Computed values

product complex of the gas-phase reaction Si(CH3)3(OCH3) + Si(OH)(NH2)3 → Si(CH3)3(OSi(NH2)3) + CH3OH, singlet; second reactant: a molecular model of a silanol on nitride; surface modeled: silicon nitride | ωB97X-D3(BJ) | length of the Si–O bond that is cleaved in the reaction: 3.95 angstrom | Mayer bond index of the Si-O bond that the reaction cleaves: 0.00 | length of the H–O bond that is cleaved in the reaction: 3.36 angstrom | Mayer bond index of the H-O bond that the reaction cleaves: 0.00 | Si-O internuclear distance for the bond formed in going from reactants to products: 1.65 angstrom | Mayer bond order of the Si–O bond formed in the reaction: 1.08
SiO₂ cluster model Si(OH)₃-OSi(OH)₃ in the intermediate state of its Si–O bond-breaking reaction with H₂PO₄⁻ in water, 3 further explicit waters, etchant at 1 mol/L, associative path; at this point: adduct | B3LYP-D4/C-PCM | Si-O bond distance (bond to the leaving group): 1.662 angstrom
the gas-phase reaction Hf(MeCp)2(CH3)2 + cyclo[OSiH2OSiH2OSiH2] → Hf(OSiH2OSiH2OSiH2CH3)(MeCp)2(CH3), second reactant: a molecular model of a siloxane ring of three Si; surface modeled: silica | ωB97X-D3(BJ) | length of the silicon–oxygen bond that reacts in the second reactant: 1.64 angstrom | Mayer bond order of the reacting Si-O bond in the second reactant: 1.11 | Si Hirshfeld charge (reaction site, second reactant): 0.51 e
third transition state in the aqueous cleavage of the Si-O bond of SiF3-OSiH3 (a cluster model of SiO2) by two HF, 3 further explicit waters, etchant at 1 mol/L, its parts already together, associative path; at this point: Si-O breaks and H transfer | B3LYP-D4/C-PCM | Si-O bond distance (bond to the leaving group): 2.529 angstrom | modulus of the imaginary frequency ωi: 40 cm-1
gaseous Si(OtBu)⁺, singlet, cation of: (tert-butoxo)silicon | ωB97X-D3(BJ) | internuclear separation R(Si–O): 1.528 angstrom
fifth transition state in the aqueous cleavage of the Si-O bond of SiF3-OB(OH)3⁻ (a cluster model of borosilicate glass) by HF, 3 further explicit waters, etchant at 1 mol/L, associative path; at this point: Si-O breaks | B3LYP-D4/C-PCM | Si-O bond distance (bond to the leaving group): 2.819 angstrom | modulus of the imaginary frequency ωi: 53 cm-1
pre-reaction complex in the gas-phase reaction of Si(CH₃)₃(OCH₃) with cyclo[OSiH₂OSiH₂] to give Si(CH₃)₃(OSiH₂OSiH₂OCH₃), singlet; second reactant: a molecular model of a siloxane ring of two Si; surface modeled: silica | ωB97X-D3(BJ) | length of the Si–O bond that is cleaved in the reaction: 1.70 angstrom | Si–O distance for the shorter bond formed in the reaction: 2.28 angstrom | silicon–oxygen Mayer bond order for the shorter bond formed during the reaction: 0.24 | Si···O separation for the longer bond made in the reaction: 3.22 angstrom | Mayer bond order (MBO) of the longer Si–O bond made in the reaction: 0.00
second intermediate in the aqueous cleavage of the Si-O bond of Si(CH3)(OH)2-OSiH3 (a cluster model of a low-k organosilicate) by HF with HCl, 3 further explicit waters, etchant at 1 mol/L, its parts already together, associative path; at this point: adduct | B3LYP-D4/C-PCM | Si-O bond distance (bond to the leaving group): 1.937 angstrom | internuclear separation R(Si–F) of the new bond: 1.690 angstrom | ∠(new bond, bond to LG): 171 degrees
second transition state in the aqueous cleavage of the Si-O bond of Si(OH)2-O in the ring Si(OH)2O(Si(OH)2O) (a cluster model of strained SiO2) by water (helped by H3PO4), 3 further explicit waters, etchant at 1 mol/L, associative path; at this point: H transfer | B3LYP-D4/C-PCM | Si-O bond distance (bond to the leaving group): 1.728 angstrom | modulus of the imaginary frequency ωi: 519 cm-1
the first transition state in the aqueous cleavage of the Si-O bond of Si(OH)2(O⁻)-OSiH3 (a cluster model of SiO2 in an alkali) by H3PO4, 3 further explicit waters, etchant at 1 mol/L, associative path; at this point: Si-O forms | B3LYP-D4/C-PCM | Si-O bond distance (bond to the leaving group): 1.685 angstrom | modulus of the imaginary frequency ωi: 118 cm-1 | bond-forming Si–O distance: 2.202 angstrom | entering group–reaction centre–leaving group angle: 175 degrees
second intermediate in the aqueous cleavage of the Si-O bond of Si(OSiH3)(OH)2-OSiH3 (a cluster model of SiO2) by water (helped by H3PO4), 3 further explicit waters, etchant at 1 mol/L, associative path; at this point: adduct | B3LYP-D4/C-PCM | Si-O bond distance (bond to the leaving group): 1.794 angstrom
the second intermediate in the aqueous cleavage of the Si-O bond of SiF3-OH by water, 3 further explicit waters, in pure water, associative path; at this point: adduct | B3LYP-D4/C-PCM | Si-O bond distance (bond to the leaving group): 1.674 angstrom
aqueous Si(C(CH3)3)(OH)2-OSiH3, reactant, before attack at the bond written as a dash | B3LYP-D4/C-PCM | Si-O bond distance (bond to the leaving group): 1.633 angstrom
first transition state in the aqueous cleavage of the Si-O bond of Si(NH2)2(OH)-OSiH3 (a cluster model of silicon oxynitride) by water (helped by H3PO4), 3 further explicit waters, etchant at 1 mol/L, associative path; at this point: Si-O forms and H transfer | B3LYP-D4/C-PCM (remark: the vibrations don't confirm a saddle) | Si-O bond distance (bond to the leaving group): 1.637 angstrom | bond-forming Si–O distance: 2.112 angstrom | entering group–reaction centre–leaving group angle: 86 degrees
second intermediate in the aqueous cleavage of the Si-O bond of Si(OH)2(O⁻)-OSiH3 (a cluster model of SiO2 in an alkali) by HF with H3O⁺, 3 further explicit waters, etchant at 1 mol/L, its parts already together, associative path; at this point: adduct | B3LYP-D4/C-PCM | Si-O bond distance (bond to the leaving group): 1.895 angstrom | internuclear separation R(Si–F) of the new bond: 1.689 angstrom | ∠(new bond, bond to LG): 178 degrees
the intermediate in the aqueous cleavage of the Si-O bond of Si(OCH3)2(CH=CH2)-OCH3 by OH⁻, 3 further explicit waters, etchant at 1 mol/L, associative path; at this point: adduct | B3LYP-D4/C-PCM | Si-O bond distance (bond to the leaving group): 1.799 angstrom
gaseous SiOI2⁺, doublet, cation of: diiodooxosilicon | ωB97X-D3(BJ) | internuclear separation R(Si–O): 1.612 angstrom | distance from central Si to ligand I: 2.300 angstrom | bond angle ∠(I–Si–I): 131 degrees | I–Si–O valence angle: 114 degrees
first transition state in the aqueous cleavage of the Si-O bond of Si(OPO(OH)2)(OSiH3)2-OSiH3 (a cluster model of SiO2) by F⁻, 3 further explicit waters, etchant at 1 mol/L, associative path; at this point: Si-F forms and H transfer | B3LYP-D4/C-PCM | Si-O bond distance (bond to the leaving group): 1.678 angstrom | modulus of the imaginary frequency ωi: 164 cm-1 | bond-forming Si–F distance: 2.181 angstrom | entering group–reaction centre–leaving group angle: 179 degrees
third transition state in the aqueous cleavage of the Si-O bond of Si(OH)2-O in the ring Si(OH)2O(SiH2O)3 (a cluster model of SiO2) by acid hydrolysis with H3O⁺, 3 further explicit waters, etchant at 1 mol/L, associative path; at this point: Si-O breaks and H transfer | B3LYP-D4/C-PCM | Si-O bond distance (bond to the leaving group): 2.022 angstrom | modulus of the imaginary frequency ωi: 425 cm-1
third intermediate in the aqueous cleavage of the Si-O bond of SiF3-OAs(OH)2 (a cluster model of arsenic-doped oxide) by OH⁻, 3 further explicit waters, etchant at 1 mol/L, associative path; at this point: adduct | B3LYP-D4/C-PCM | Si-O bond distance (bond to the leaving group): 2.029 angstrom
the first intermediate in the aqueous cleavage of the Si-O bond of Si(CH=CH2)(OH)2-OSiH3 (a cluster model of a low-k film or a silane's monolayer) by water (helped by H3PO4), 3 further explicit waters, etchant at 1 mol/L, associative path; at this point: adduct | B3LYP-D4/C-PCM | Si-O bond distance (bond to the leaving group): 1.742 angstrom
the transition state of the gas-phase reaction Si(CH3)3(OCH3) + cyclo[OSiH2OSiH2OSiH2] → Si(CH3)3(OSiH2OSiH2OSiH2OCH3), singlet path; second reactant: a molecular model of a siloxane ring of three Si; surface modeled: silica | ωB97X-D3(BJ) | Si-O distance (shorter breaking bond): 1.96 Å | Si-O Mayer bond order (shorter breaking bond): 0.54 | Si-O distance (longer breaking bond): 1.98 Å | Si-O Mayer bond order (longer breaking bond): 0.48 | Si-O distance (shorter forming bond): 1.75 Å | Si-O Mayer bond order (shorter forming bond): 0.80
the first transition state in the aqueous cleavage of the Si-O bond of Si(OH)2F-OSiH3 (a cluster model of SiO2) by water (helped by acetic acid), 3 further explicit waters, etchant at 1 mol/L, associative path; at this point: Si-O forms | B3LYP-D4/C-PCM | Si-O bond distance (bond to the leaving group): 1.652 angstrom | modulus of the imaginary frequency ωi: 138 cm-1 | bond-forming Si–O distance: 2.292 angstrom | entering group–reaction centre–leaving group angle: 83 degrees
intermediate in the aqueous cleavage of the Si-O bond of Si(OH)3-OTi(OH)3 (a cluster model of a silicate of Ti) by F⁻, 3 further explicit waters, etchant at 1 mol/L, associative path; at this point: adduct | B3LYP-D4/C-PCM | Si-O bond distance (bond to the leaving group): 1.724 angstrom | internuclear separation R(Si–F) of the new bond: 1.755 angstrom | ∠(new bond, bond to LG): 180 degrees
first intermediate in the aqueous cleavage of the Si-O bond of Si(OH)2-O in the ring Si(OH)2O(SiH2O)3 (a cluster model of SiO2) by water, 3 further explicit waters, in pure water, associative path; at this point: adduct | B3LYP-D4/C-PCM | Si-O bond distance (bond to the leaving group): 1.645 angstrom
the first transition state in the aqueous cleavage of the Si-O bond of Si(OH)2-O in the ring Si(OH)2O(SiH2O) (a cluster model of strained SiO2) by F⁻, 3 further explicit waters, etchant at 1 mol/L, associative path; at this point: Si-F forms | B3LYP-D4/C-PCM | Si-O bond distance (bond to the leaving group): 1.694 angstrom | modulus of the imaginary frequency ωi: 113 cm-1 | bond-forming Si–F distance: 2.536 angstrom | entering group–reaction centre–leaving group angle: 80 degrees
second transition state in the aqueous cleavage of the Si-O bond of Si-OH at a corner of the cage Si4O6, whose other corners bear H (a cluster model of SiO2) by HF with H3O⁺, 3 further explicit waters, etchant at 1 mol/L, its parts already together, associative path; at this point: H transfer | B3LYP-D4/C-PCM | Si-O bond distance (bond to the leaving group): 1.731 angstrom | modulus of the imaginary frequency ωi: 387 cm-1
fourth transition state in the aqueous cleavage of the Si-O bond of SiF3-OH by OH⁻, 3 further explicit waters, etchant at 1 mol/L, associative path; at this point: Si-O breaks | B3LYP-D4/C-PCM | Si-O bond distance (bond to the leaving group): 2.475 angstrom | modulus of the imaginary frequency ωi: 89 cm-1
first transition state in the aqueous cleavage of the Si-O bond of Si(OH)F2-OH by HF2⁻, 3 further explicit waters, etchant at 1 mol/L, associative path; at this point: Si-F forms | B3LYP-D4/C-PCM | Si-O bond distance (bond to the leaving group): 1.611 angstrom | modulus of the imaginary frequency ωi: 159 cm-1 | bond-forming Si–F distance: 2.251 angstrom | entering group–reaction centre–leaving group angle: 86 degrees
the second intermediate in the aqueous cleavage of the Si-O bond of Si(OH)3-OAl(OH)2(H2O) (a cluster model of a silicate of Al) by acid hydrolysis with H3O⁺, 3 further explicit waters, etchant at 1 mol/L, associative path; at this point: adduct | B3LYP-D4/C-PCM | Si-O bond distance (bond to the leaving group): 1.943 angstrom
the first transition state in the aqueous cleavage of the Si-O bond of Si(OH)2-O in the ring Si(OH)2O(SiH2O)3 (a cluster model of SiO2) by HF with H3O⁺, 3 further explicit waters, etchant at 1 mol/L, its parts already together, associative path; at this point: Si-F forms and 3 H transfers | B3LYP-D4/C-PCM | Si-O bond distance (bond to the leaving group): 1.636 angstrom | modulus of the imaginary frequency ωi: 152 cm-1 | bond-forming Si–F distance: 2.106 angstrom | entering group–reaction centre–leaving group angle: 83 degrees
second transition state of Si-O bond rupture in the wet etching of SiO₂ by aqueous HF₂⁻ (cluster model Si(OH)F₂-OSiH₃), 2 further explicit waters, etchant at 1 mol/L, associative path; at this point: Si-F forms and 3 H transfers | B3LYP-D4/C-PCM | Si-O bond distance (bond to the leaving group): 1.701 angstrom | modulus of the imaginary frequency ωi: 219 cm-1 | bond-forming Si–F distance: 2.146 angstrom | entering group–reaction centre–leaving group angle: 176 degrees